Compound & Symmetry & Theory & Remark & Result \\
\hline
Ga$_3$InSeS$_3$ & P3m1 & PBE+D3(BJ) & - & direction-averaged hole mass m$_h$ (harmonic mean) 0.339 m_0; G$_H$ 19.05 GPa; E$_{VRH}$ 47.67 GPa; elastic tensor component C$_{11}$ 94.14 GPa; elastic tensor component C$_{12}$ 25.89 GPa \\
rock-salt LiCl & - & revPBE+D3(BJ) & doubtful & direction-averaged hole mass m$_h$ (harmonic mean) 1.133 m_0 \\